formula & space group & system & method & electronic density of states near the Fermi level (within about 0.4 eV) [states/eV per atom] \\
\hline
In4HgTe3 & P2/c & Bi substituting for Te (site 2 of 3), 1 in 12 & vdW-DF2 & 0.387 \\